HSE06 hybrid DFT run on (11-20) Zr2B surface in No. 160, d_slab = 7.9 Å (remark: doubtful: it includes the strain energy of another functional's geometry) finished: surface energy = 2.23 J/m2
HISS run on Ta5Ni4P4 in No. 2, v_{Ta}^{×} defect (11-fold site), cell size N_atoms = 26 finished: density of states within about 0.4 eV of the Fermi level = 0.311 states/eV per atom
optB88-vdW run on (110) InMnI3 surface in No. 12, d_slab = 8.5 Å (remark: not the ground state) finished: electron affinity = 4.47 eV
r2SCAN meta-GGA run on Sc3Cu2Zn3 in No. 189, He_{i}^{×} defect, 24-atom supercell, referenced to the pure elements finished: formation energy = 1.51 eV
PBEsol+D3 run on Al4Se3SCl4 in P3m1 finished: mean electron effective mass = 0.28 m_e
HSE06 hybrid DFT run on (010) TlI3 surface in No. 62, d_slab = 6.2 Å finished: electron affinity = 3.97 eV
r2SCAN meta-GGA run on (010) UAg2Tl2Se4 surface in No. 12, d_slab = 6.3 Å finished: net magnetic moment = 0.07 μB/atom
TASK run on (010) Zr2CoNi surface in No. 11, d_slab = 8.0 Å finished: calculated band gap = 0.00 eV
r2SCAN meta-GGA run on Hf2Ta2C3 in R3m finished: lattice constant a = 3.204 Å, lattice constant c = 31.05 Å
r2SCAN meta-GGA run on (010) LaY5Sb6 surface in No. 12, d_slab = 13.1 Å finished: work function = 4.00 eV
r2SCAN+SOC run on Heusler Rh2CuSn in No. 225 finished: density of states within about 0.2 eV of the Fermi level = 0.378 states/eV per atom, mean Fermi velocity = 5.347 10⁵ m/s
vdW-DF-cx run on Sr5Cu2O8 in No. 139, v_{Sr}^{×} defect (site 2 of 2), cell size N_atoms = 45 (remark: doubtful: the moment doesn't fit the electron count, so bands are partly filled on this k-mesh) finished: net spin moment of the cell = 1.703 μB, largest spin moment on one atom = 0.158 μB
optB88-vdW run on La4Ir3Cu in No. 25, v_{Ir}^{×} defect (site 2 of 3), 32-atom supercell, referenced to the pure elements (remark: doubtful: it includes the strain energy of another functional's geometry) finished: formation energy = 1.02 eV
r2SCAN+rVV10 run on Hf3Fe2Cu in No. 123 finished: calculated band gap = 0.00 eV
HSE06 hybrid DFT run on (11-20) Cr4AlGeC2 surface in No. 187, d_slab = 5.7 Å (remark: doubtful: it includes the strain energy of another functional's geometry) finished: surface energy = 0.73 J/m2
MACE-MPA-0 (machine-learned potential) run on VW8 in No. 139 finished: volume = 15.8 Å³/atom
DFT (PBEsol) run on Cd5Zn3Se8 in No. 156, v_{Se}^{×} defect (site 3 of 8), 48-atom supercell, referenced to the pure elements finished: formation energy = 2.97 eV
PET-OMAD-S (machine-learned potential) run on Ga5Al3As8 in No. 115, Te_{As} defect (next to 1 Al and 3 Ga), 1 out of 32 finished: substitution energy = 0.11 eV
PBEsol+DMFT run on pyroxene SrCoGe2O6 finished: calculated band gap = 3.01 eV
PET-OMat-S (machine-learned potential) run on VNi2Ga in No. 139 (remark: doubtful: it relaxed to a cell whose proportions differ from the given one's by over 8%) finished: lowest optical phonon at the zone centre (negative if imaginary) = 130.2 cm⁻¹
MACE-MPA-0 (machine-learned potential) run on V14PdIr in Pm-3m finished: transverse speed of sound in a polycrystal = 2.740 km/s, elastic Debye temperature = 385.6 K
r2SCAN meta-GGA run on Zn2In3AlO8 in R-3m, Pb substituting for In, 1 in 6 finished: lattice constant a = 6.240 Å, lattice constant c = 15.13 Å, mean distance from the doped site to its 6 nearest neighbours = 2.273 Å, change in volume per atom = 2.308 %
HSE06 hybrid DFT run on (110) TaCo8 surface in No. 139, d_slab = 10.6 Å finished: work function = 4.28 eV
DFT (PBEsol) run on Ba2Sr7, film with its surfaces parallel to the (10-11) planes, approx. thickness: 10 Å, orientation: {811} (parent cubic basis), substitution: Eu for outermost Sr finished: density of states within about 0.2 eV of the Fermi level = 1.458 states/eV per atom, spin polarisation near the Fermi level = 5.85 %, largest spin moment on one atom = 7.165 μB